DFT results

compound; system; method; remark; result
fluorinated α-phase Al2O3(0001) with 15.3 F per square nanometre; reaction Al* + F* + Hacac(g) → Al(acac)* + HF(g) at a top Al atom (originally bonded to 3 O and 3 F), 1.37 nm^2 surface supercell; HSE06-D3(BJ)//r2SCAN+rVV10; not checked against measurements; reaction energy for uptake of the ligand 1.41 eV
AlCl3 adsorbed on fluorinated β-Ga2O3(010) with 2.9 terminal and 8.7 bridging F per nm²; intact molecule, surface coverage 0.73 nm^-2; r2SCAN+rVV10; "not checked against measurements; the surface is metastable, as it has a lower form"; Ead referenced to 0.5 Al2Cl6 -1.83 eV
ZnO; Mn_Zn defect, charge +1, spin 2, about Cs symmetry, nucleus: Zn with 4 O at 1.95 to 2.00 Å, 3.32 Å from the atom with the most spin, mean of 2 alike; DD-PBE0 on HSE06 geometries; -; "CQ(⁶⁷Zn) 11.1 MHz; ∫(ρ↑ − ρ↓) dV over the atom's Voronoi cell 0.007 electrons"
methylated silica glass (SiCOH) with three Si atoms per methyl group (simulation cell Si30C10O55H30); one CO molecule, at rest in the lowest-energy site of one cell, centered 3.34 Å from the nearest atom of the pristine glass, shortest contact C–H 2.93 Å; r2SCAN+rVV10; the glass is a bond-switching model; "sum of the net Bader charges of the molecule's atoms 0.00 e; bond length r of the molecule 1.136 Å; max. atomic displ. (host atoms) 0.08 Å; glass-network distortion energy ΔE_dist 0.00 eV"
bare Pt(111); "reaction HfCl4 → HfCl3* + Cl* at a full inhibitor layer of trimethoxy(propyl)silane (bound by Si(nPr)(OMe)3 → SiC6H15O3* + ½ H2; 1.8 per nm²), 1.67 nm² cell"; rev-vdW-DF2//r2SCAN+rVV10; not checked against measurements; reaction energy to the adsorbed products, relative to the separated reactants -0.84 eV
aqueous cleavage of the Si-Si bond of Si(OH)3-SiH2CH3 (a cluster model of carbon-doped silicon) by OH⁻; extra explicit waters: 3, etchant: 1 M, mechanism: associative; ωB97M-V/C-PCM//B3LYP-D4; this method missed its lab check; "ΔG(separated reactants → reactant complex) at 25 °C -12.2 kJ/mol; G_rel of the 1st TS (forming Si–O bond, 25 °C, zero at separated reactants) 31.3 kJ/mol; Gibbs free energy change for forming the intermediate adduct from the separated reactants at 25 °C 17.1 kJ/mol; Gibbs free energy of TS2 (Si–Si cleavage and H transfer) relative to the separated reactants at 25 °C 31.0 kJ/mol; G(product complex) − G(separated reactants) at 25 °C -124.7 kJ/mol"
bare Si(001)-2×1; "band of the torsion of SiH2 bonded to Si (mixed with the motion of the slab's own bonds; the lower in wavenumber of 2 such; one mode per cell) at the reacting site after the step Si2H6(g) → Si2H5* + H* (at the two atoms of one dimer (bare Si and bare Ge)), supercell cross-section 2.4 nm²"; PBEsol; "not checked against measurements; the product may have lower forms; less sure, as it couples to atoms that were held; rough, from few k-points"; sum of the two in-plane components of the infrared intensity per cell 25 km/mol
gaseous Ga(EtCp)⁺; doublet, cation of: (ethylcyclopentadienyl)gallium; ωB97X-D3(BJ); -; energy of zero-point vibrations 3.777 eV
amorphous-phase InGaZnO4; "O atom (bonded to 2 In and 2 Zn; 2.77 Å from the defect) at interstitial H (charge -1; as H on metal; nearest metals In at 1.8 Å, In at 2.0 Å, Ga at 2.7 Å, Zn at 2.7 Å and Zn at 3.0 Å)"; HSE06 on r2SCAN geometries; "such values missed their lab check; a learned potential made the glass; usually not the lowest form at this charge; includes a lasting rearrangement of the glass; the sign means little, as η is near 1"; ¹⁷O C_Q -3.65 MHz
the gas-phase dissociative electron attachment e⁻ + NbCl5(PH3) → NbCl4(PH3)⁻ + Cl; -; B2GP-PLYP-D3(BJ)//ωB97X-D3(BJ); not checked against measurements; thermochemical threshold at 0 K 0.63 eV
the gas-phase dissociation GeH2(NH3) → GeH2 + NH3; -; B2GP-PLYP-D3(BJ)//ωB97X-D3(BJ); not checked against measurements; energy required to break the bond at T = 0 K 0.91 eV
gas-phase reaction SiHMe3 → SiMe2 + CH4; -; ωB97M(2)//PBE0-D3(BJ); the same calculation in ωB97M-V missed its lab check; ΔH‡ (298 K), one step 322.5 kJ/mol
single W atom on freestanding 1H-MoS2 monolayer with one S vacancy in the top S layer; -; r2SCAN+rVV10; "not checked against measurements; from below, a trap on the path costs more to leave; assumes that the spin changes freely"; "top-to-bottom penetration barrier (Eb) from the as-landed adsorbed state 3.10 eV; ΔE‡ for upward passage through the sheet, relative to the landing site on the lower face 2.56 eV"
the gas-phase reaction SeH(nPr) → SeH + nPr; -; PBE0-D3(BJ); -; "bond dissociation energy at 298 K (as an enthalpy) 258.6 kJ/mol; entropy of reaction at 298 K and 1 bar 156 J/(mol K)"
Si2H6 on low-cristobalite SiO2(101) with OSiMe3 and OH densities of 2.4 and 2.4 per nm², respectively; intact molecule, surface coverage 0.61 nm^-2; r2SCAN+rVV10; "one of several forms of this termination; some Bader basins are ill defined"; adsorbate net charge from Bader analysis 0.02 e
dissociation of Ti(CH3C(CH2)CH3)Cl3* into TiCl3* and CH3C(CH2)CH3* on Al-terminated γ-TiAl(110); -; harmonic transition-state theory on r2SCAN+rVV10//rev-vdW-DF2; "the same calculation in rev-vdW-DF2 missed its lab check on barriers; the energy of spin polarization is rev-vdW-DF2's; the slab's lower magnetic state isn't used"; common logarithm of the rate constant of the back reaction in s⁻¹ per site, at 300 °C and unit coverages 7.6
amorphous mixed oxide of indium, gallium and zinc in the atomic proportions 1:3:2; "In atom (neighbours O at 2.03, 2.08, 2.10, 2.19 and 2.40 Å; nearest metal Ga at 2.93 Å), defect-free, melt-quenched sample 1"; LAK ΔSCF on r2SCAN geometries; "not checked against measurements; a learned potential made the glass"; In 3d binding energy relative to the average for indium in the defect-free film -0.11 eV
isolated neutral Sc–Rb atom pair; lowest-energy state found, with respect to the isolated atoms; scalar-relativistic Hartree-Fock; not checked against measurements; "pair interaction energy at an interatomic distance of 2 Å 6.276 eV; pair interaction energy at an interatomic distance of 2.2 Å 3.979 eV; pair interaction energy at an interatomic distance of 2.4 Å 2.671 eV; pair interaction energy at an interatomic distance of 2.6 Å 1.860 eV; pair interaction energy at an interatomic distance of 2.8 Å 1.326 eV; pair interaction energy at an interatomic distance of 3 Å 0.961 eV"
the gas-phase reaction BF2Cl → BF2 + Cl; -; CCSD(T)//PBE0-D3(BJ); not checked against measurements; bond dissociation energy at 298 K (as an enthalpy) 504.9 kJ/mol
elementary step SiHOH* + * → SiOH* + H* on Ru(10-11); -; optB88-vdW//rev-vdW-DF2; not checked against measurements; reaction energy for separately adsorbed reactants and products -0.82 eV
a-HfO2 slab with 6.7 surface OH per nm²; "reaction Hf(NMe2)4 → HfC8H24N4(H)* (in which the surface's O-H bond parts, with what it took from the surface in brackets; Hf(NMe2)4 = tetrakis(dimethylamido)hafnium) at a full inhibitor layer of pivalic acid (bound by tBuCOOH + OH* → C5H9O2* + H2O; 3.3 per nm²), 10 Pa gas pressure, 1.19 nm² cell"; transition-state theory on rev-vdW-DF2//r2SCAN+rVV10; "not checked against measurements; a product has no bond to the surface, and might desorb; an unconfirmed saddle; one patch of a glass that a learned potential made; the product can fall back, so it assumes a further step that takes 1 s; with estimated vibrations"; "log10 of the site-normalized net reaction rate in s⁻¹ at 150 °C, with competing channels neglected -31.1; log10 of the site-normalized net reaction rate in s⁻¹ at 250 °C, with competing channels neglected -29.1; log10 of the site-normalized net reaction rate in s⁻¹ at 350 °C, with competing channels neglected -27.8"
Pca2_1 HfO2:Si (6.25% of cation sites) with the dopants placed in successive adjacent cation planes perpendicular to the polar phase's c axis; supercell of Hf30Si2O64, σij = 0 for all components; r2SCAN+rVV10; -; "cell volume per cation 33.09 Å3; average polar anion displacement relative to the fluorite structure 0.242 Å"
MoO(NH3)* → Mo(NH3)* + O* on the Mo/N-terminated β-Mo2N(001) surface; -; optB88-vdW//rev-vdW-DF2; this method puts whole depositions too far uphill; reaction energy for separately adsorbed reactants and products 0.86 eV
2H-MoSe2 (space group P63/mmc) with Ta replacing 3.12% of the Mo atoms (5.0×10²⁰ cm⁻³); bulk layered compound, periodic impurities in the neutral charge state, lattice vectors from r2SCAN+rVV10 before doping, SOC off; LAK on r2SCAN+rVV10 geometries; not checked against measurements; free holes per dopant 1